{"compound": "SrZn5", "space_group": "P6/mmm", "system": "on the lattice of CaZn5", "method": "DFT-PBEsol", "calculated band gap Eg [eV]": 0.0}
{"compound": "rhombohedral CsGeBr3", "space_group": "R3m", "method": "DFT-PBEsol", "elastic constant C33 [GPa]": 24.25, "elastic constant C44 [GPa]": 13.21, "polycrystalline Poisson's ratio ν (Hill average)": 0.214, "polycrystalline longitudinal sound velocity [km s⁻¹]": 2.671, "isotropic aggregate VS [km s⁻¹]": 1.612, "Debye temperature ΘD from the average sound velocity [K]": 165.4}
{"compound": "AsNbP3W", "space_group": "No. 8", "method": "revPBE", "calculated band gap Eg [eV]": 0.0}
{"compound": "HfO6Sc2Sr", "space_group": "No. 44", "system": "external pressure of 4 GPa", "method": "CHGNet 0.3.0 (machine-learned potential)", "atomic volume [A^3/atom]": 13}
{"compound": "In4S5Se", "space_group": "No. 5", "system": "(010)-plane biaxial strain: +2.4%", "method": "DFT-PBE", "maximum first-shell bond length around selenium [Å]": 2.777, "lattice strain perpendicular to the (010) planes [%]": -2.345}
{"compound": "TiPtPd2Ge2", "space_group": "P2/m", "method": "PET-OMAD-S (machine-learned potential)", "atomic volume [A^3/atom]": 15}
{"compound": "Al2C2Hf3Ti", "space_group": "No. 164", "system": "(0001)-plane biaxial strain: +0.75%", "method": "PET-OMAD-S (machine-learned potential)", "atomic volume [A^3/atom]": 16}
{"compound": "rutile titanium dioxide", "method": "optB86b-vdW", "remark": "without LO-TO splitting", "highest Γ-point phonon frequency [cm-1]": 793, "lab value": "highest zone-centre phonon = 826 cm⁻¹ (rutile, single crystal, B2g mode)"}
{"compound": "indium phosphide", "system": "uniaxial strain ∥ [001]: +2.4%", "method": "GW (G0W0@PBE)", "calculated min. direct gap [eV]": 1.061, "lab value": "unstrained InP (cubic (-43m), F-43m): band gap = 1.35 eV"}
{"compound": "HgKNaTe2", "space_group": "No. 115", "method": "PET-OMAD-S (machine-learned potential)", "arithmetic mean of the Voigt and Reuss shear moduli [GPa]": 5.82, "aggregate Young's modulus Y (VRH) [GPa]": 16.14, "elastic constant C11 [GPa]": 32.41, "elastic constant C12 [GPa]": 19.43, "elastic constant C13 [GPa]": 19.61, "elastic constant C33 [GPa]": 30.40}
{"compound": "rock-salt LaS", "space_group": "Fm-3m", "method": "DFT-PBEsol", "near-Fermi-level density of states (DOS, window half-width ≈ 0.2 eV) [states/eV per atom]": 0.468, "Fermi velocity averaged over the Fermi surface [10⁵ m/s]": 8.625, "arithmetic mean of the Voigt and Reuss shear moduli [GPa]": 39.92, "aggregate Young's modulus Y (VRH) [GPa]": 104.5, "elastic constant C11 [GPa]": 221.5, "elastic constant C12 [GPa]": 26.00}
{"compound": "CuZn2O3", "space_group": "P3m1", "method": "DFT (LDA)", "remark": "doubtful: it includes the strain energy of another functional's geometry", "formation enthalpy [eV per atom]": -1.3}
{"compound": "cesium silver antimony iodide", "space_group": "No. 123", "method": "DFT-PBE", "incompressibility [GPa]": 14}
{"compound": "O8TiZr3", "space_group": "No. 121", "system": "(001)-plane biaxial strain: +2%", "method": "hybrid DFT (HSE06)", "calculated band gap Eg [eV]": 4.9}
{"compound": "Bi2Br2OS", "space_group": "No. 115", "method": "MACE-MPA-0+D3(BJ) (machine-learned potential)", "atomic volume [A^3/atom]": 23}
{"compound": "AgLiCl2", "space_group": "R-3m", "system": "+1% uniaxial strain along [0001], other dimensions held", "method": "PBE+D3", "remark": "without LO-TO splitting", "highest Γ-point phonon frequency [cm-1]": 311}
{"compound": "SnSiGeO6", "space_group": "P1", "system": "-1.5% biaxial strain in the (001) plane", "method": "DFT (r2SCAN)", "strain energy [meV atom⁻¹]": 1.230, "direction-averaged in-plane stress σip (positive for tension) [GPa]": -0.949}
{"compound": "Al2As6In5P", "space_group": "No. 44", "system": "(001)-plane biaxial strain: -1%", "method": "DFT-PBEsol", "remark": "doubtful: the gap is so narrow that the bands may be inverted", "conduction-band effective mass [mₑ]": 0.02}
{"compound": "Sn2Ge3C3", "space_group": "P3m1", "method": "DFT (r2SCAN)", "atomic volume [A^3/atom]": 17}
{"compound": "GeO6Sc2Ti", "space_group": "No. 146", "method": "DFT-PBEsol", "remark": "doubtful", "conduction-band effective mass [mₑ]": 2.46}
{"compound": "Fe2MnNi9", "space_group": "No. 164", "system": "uniaxial strain ∥ [1-100]: +1.5%", "method": "revPBE", "near-Fermi-level density of states (DOS, window half-width ≈ 0.4 eV) [states/eV per atom]": 0.780, "spin polarisation near the Fermi level [%]": -37.71, "largest local magnetic moment (spin contribution) [μB]": 3.199}
{"compound": "C2GeSi3", "space_group": "No. 36", "method": "TPSS", "remark": "doubtful", "near-Fermi-level density of states (DOS, window half-width ≈ 0.4 eV) [states/eV per atom]": 0.203}
{"compound": "ScBi2FeO6", "space_group": "R3", "method": "DFT-PBEsol", "remark": "not the ground state", "Debye temperature ΘD from the average sound velocity [K]": 332.1}
{"compound": "Co2IrRh", "space_group": "No. 8", "system": "uniaxial strain ∥ [010]: +2%", "method": "DFT-PBEsol", "atomic volume [A^3/atom]": 12}
{"compound": "CdMnTe2", "space_group": "No. 31", "method": "DFT (LDA)", "remark": "not the ground state", "atomic volume [A^3/atom]": 32}
{"compound": "HfO8Ti3", "space_group": "No. 166", "system": "with the lattice vectors of HfZr3O8", "method": "DFT (r2SCAN)", "calculated min. direct gap [eV]": 1.695}
{"compound": "Ge2PbSi", "space_group": "No. 156", "system": "uniaxial strain ∥ [11-20]: -1.5%", "method": "DFT-PBEsol", "atomic volume [A^3/atom]": 26}
{"compound": "Cd3S5SeZn3", "space_group": "No. 156", "method": "PBE+D3", "calculated band gap Eg [eV]": 1.2}
{"compound": "zirconium diselenide", "space_group": "No. 29", "method": "LAK", "remark": "doubtful: it includes the strain energy of another functional's geometry", "relative total energy (P21/c phase taken as zero) [meV atom⁻¹]": 41.44}
{"compound": "PPbTe3", "system": "sheet", "method": "DFT-PBEsol", "ionization potential (IP) [eV]": 5.1}
{"compound": "Bi2O6Zn", "space_group": "No. 136", "method": "PW91", "remark": "doubtful: it includes the strain energy of another functional's geometry", "formation enthalpy [eV per atom]": -1.0}
{"compound": "Bi3LaO8", "space_group": "No. 8", "system": "(100)-plane biaxial strain: +3%", "method": "DFT (r2SCAN)", "maximum first-shell bond length around lanthanum [Å]": 2.698, "lattice strain perpendicular to the (100) planes [%]": -1.980}